First-principles data

According to DFT-PBE, Cr2O(PO4) [I41/amd] has a V/N of 11.3 Å^3/atom.
According to DFT-r2SCAN, the Na-Pt-Hg-Bi compound Na<sub>2</sub>PtHgBi<sub>2</sub> [I-42d] has a V/N of 26.4 Å^3/atom.